Simulation summary

Rb₂MgSnTe₄ (rubidium magnesium tin telluride) [I-42m, #121] by an optimally tuned hybrid (PBE-based, with a spin-orbit correction) -> calculated direct–fundamental bandgap difference (optimally tuned hybrid functional) 0.45 eV
Ag₂GeO₃ [P2₁2₁2₁, #19] by an optimally tuned hybrid (PBE-based, with a spin-orbit correction) -> calculated direct–fundamental bandgap difference (optimally tuned hybrid functional) 0.00 eV
X2-Sc₂SiO₅ by an optimally tuned hybrid (PBE-based) -> calculated direct–fundamental bandgap difference (optimally tuned hybrid functional) 0.01 eV, tuned short-range Hartree–Fock exchange fraction 27.3 %, Wannier spread Ω of the orbital used for tuning 1.17 Å²
Ag₃BiSe₃ (silver bismuth selenide) [R3c, #161] by an optimally tuned hybrid (PBE-based, with a spin-orbit correction) -> calculated direct–fundamental bandgap difference (optimally tuned hybrid functional) 0.46 eV
monoclinic CrSrO₄ by an optimally tuned hybrid (PBE-based, with a spin-orbit correction) -> calculated direct–fundamental bandgap difference (optimally tuned hybrid functional) 0.03 eV
SiTeS [P2₁/c, #14] by an optimally tuned hybrid (PBE-based, with a spin-orbit correction) -> calculated direct–fundamental bandgap difference (optimally tuned hybrid functional) 0.09 eV
LaAsOS2 [P21/c] by an optimally tuned hybrid (PBE-based, with a spin-orbit correction) -> calculated direct–fundamental bandgap difference (optimally tuned hybrid functional) 0.09 eV
ordered Mg₀.₂Zn₀.₈S [P3m1, #156] by an optimally tuned hybrid (PBE-based, with a spin-orbit correction) -> calculated direct–fundamental bandgap difference (optimally tuned hybrid functional) 0.00 eV
HoRhO₃ (holmium rhodium oxide) [Pnma, #62] by an optimally tuned hybrid (PBE-based) (remark: 4f levels left out) -> calculated direct–fundamental bandgap difference (optimally tuned hybrid functional) 0.00 eV, tuned short-range Hartree–Fock exchange fraction 12.3 %, Wannier spread Ω of the orbital used for tuning 1.27 Å²
Sr₃Hf₂O₇ (strontium hafnium oxide) [Ccce, #68] by an optimally tuned hybrid (PBE-based, with a spin-orbit correction) -> calculated direct–fundamental bandgap difference (optimally tuned hybrid functional) 0.00 eV
Ba3ZnO4 [R-3c] by an optimally tuned hybrid (PBE-based, with a spin-orbit correction) -> calculated direct–fundamental bandgap difference (optimally tuned hybrid functional) 0.06 eV
P4O6 [I-43m] by an optimally tuned hybrid (PBE-based) -> calculated direct–fundamental bandgap difference (optimally tuned hybrid functional) 0.00 eV, tuned short-range Hartree–Fock exchange fraction 51.7 %, Wannier spread Ω of the orbital used for tuning 5.39 Å²
SrMg₂As₂ (strontium magnesium arsenide) [P-3m1, #164] by an optimally tuned hybrid (PBE-based, with a spin-orbit correction) -> calculated direct–fundamental bandgap difference (optimally tuned hybrid functional) 0.38 eV
Ba₂HfO₄ (barium hafnium oxide) [I4/mmm, #139] by an optimally tuned hybrid (PBE-based, with a spin-orbit correction) -> calculated direct–fundamental bandgap difference (optimally tuned hybrid functional) 0.14 eV
SrGeO₂ [Pmmn, #59] by an optimally tuned hybrid (PBE-based, with a spin-orbit correction) -> calculated direct–fundamental bandgap difference (optimally tuned hybrid functional) 0.00 eV
In3GaP4 [P-43m] by an optimally tuned hybrid (PBE-based, with a spin-orbit correction) -> calculated direct–fundamental bandgap difference (optimally tuned hybrid functional) 0.00 eV
NaGaTe2 [I4/mcm] by an optimally tuned hybrid (PBE-based, with a spin-orbit correction) -> calculated direct–fundamental bandgap difference (optimally tuned hybrid functional) 0.30 eV
ordered Mg₀.₅Zn₀.₅Te [P-4m2, #115] by an optimally tuned hybrid (PBE-based, with a spin-orbit correction) -> calculated direct–fundamental bandgap difference (optimally tuned hybrid functional) 0.00 eV
K₂Pb₂O₃ (potassium lead oxide) [I2₁3, #199] by an optimally tuned hybrid (PBE-based, with a spin-orbit correction) -> calculated direct–fundamental bandgap difference (optimally tuned hybrid functional) 0.02 eV
RbSnTe₃ (rubidium tin telluride) [P-1, #2] by an optimally tuned hybrid (PBE-based, with a spin-orbit correction) -> calculated direct–fundamental bandgap difference (optimally tuned hybrid functional) 0.00 eV
Al₅Sb₃Te₃ [Pmm2, #25] by an optimally tuned hybrid (PBE-based, with a spin-orbit correction) -> calculated direct–fundamental bandgap difference (optimally tuned hybrid functional) 0.09 eV
CaCu₂S₂ (calcium copper sulfide) [P-3m1, #164] by an optimally tuned hybrid (PBE-based, with a spin-orbit correction) -> calculated direct–fundamental bandgap difference (optimally tuned hybrid functional) 0.00 eV
SrZn2O3 [Immm] by an optimally tuned hybrid (PBE-based, with a spin-orbit correction) -> calculated direct–fundamental bandgap difference (optimally tuned hybrid functional) 0.64 eV
ScAlTe₃ (scandium aluminum telluride) [Cmc2₁, #36] by an optimally tuned hybrid (PBE-based, with a spin-orbit correction) -> calculated direct–fundamental bandgap difference (optimally tuned hybrid functional) 0.00 eV